Simulation summary

When MgNbPd6 (No. 225) is calculated with r2SCAN, the K0 is 184 GPa.